Within r2SCAN+rVV10, the (110) face of W3Cr2 in P4/mmm (6.4-Å-thick slab) is found to have an electronic DOS in a window of about ±0.2 eV centered on the Fermi energy of 0.891 states/eV per atom.
Within SCAN, KTlHgSnTe4 in I222 is found to have a harmonic mean of the directional hole effective masses of 0.780 m_e.